monoclinic HfZr3N4 (hafnium zirconium nitride) (No. 12), [010] axis strained uniaxially by +1.6% by LDA (VWN) → DOS near E_F (about ±0.2 eV) 0.319 states/eV per atom
orthorhombic Pb3HfZr2O9 (lead hafnium zirconium oxide) (No. 65) by r²SCAN (remark: doubtful) → effective mass of electrons 0.31 m0